DFT results

1. monoclinic zirconium hafnium palladium silicide Zr₂HfPdSi₄ (Pm, no. 6): r²SCAN unit-cell edge length a 5.168 Å, b-axis lattice constant 3.724 Å, c-axis lattice parameter 7.146 Å, D_calc 7.001 g/cm3, average nearest-neighbor distance ⟨dNN⟩ 2.537 Å, Hf–neighbour distance averaged over the 7 closest atoms 2.729 Å